With r2SCAN+rVV10, we obtain for Al2BiSb (I-42d) (at 600 K) a median free path (heat carriers) of 140 nm, a median speed (heat carriers) of 2.0 km/s and a median lifetime (heat carriers) of 69 ps.
With r2SCAN+rVV10, we obtain for Al₂Te₅ (I4/m, tetragonal) (calculated at 600 K) a median free path (heat carriers) of 28 nm, a median speed (heat carriers) of 1.7 km/s and a median lifetime (heat carriers) of 15 ps.
Calculations on ordered Sr₀.₆₂₅Ca₀.₃₇₅Te (R3̄m, rhombohedral) (calculated at 300 K) with r2SCAN+rVV10 yield a median free path (heat carriers) of 34 nm, a median speed (heat carriers) of 1.8 km/s and a median lifetime (heat carriers) of 18 ps.
With r2SCAN+U, we obtain for NiMnCr₂O₆ (R3, rhombohedral) (calculated at 600 K) a median free path (heat carriers) of 41 nm, a median speed (heat carriers) of 4.4 km/s and a median lifetime (heat carriers) of 8.1 ps.
With r²SCAN, we obtain for CuCo₄AlSe₈ (F4̄3m, cubic) (calculated at 600 K) a median free path (heat carriers) of 50 nm, a median speed (heat carriers) of 2.7 km/s and a median lifetime (heat carriers) of 19 ps.
With r²SCAN, we obtain for Ba₃Sc₂TeO₉ (P6₃mc, hexagonal) (calculated at 300 K) a median free path (heat carriers) of 8.8 nm, a median speed (heat carriers) of 2.6 km/s and a median lifetime (heat carriers) of 3.5 ps.
With r²SCAN, we obtain for BaSc2F8 (C2/m) (at 300 K) a median free path (heat carriers) of 8.4 nm, a median speed (heat carriers) of 2.8 km/s and a median lifetime (heat carriers) of 3.0 ps.
Calculations on AlIrF₆ (R3̄, rhombohedral) (calculated at 300 K) with r²SCAN yield a median free path (heat carriers) of 56 nm, a median speed (heat carriers) of 3.7 km/s and a median lifetime (heat carriers) of 15 ps.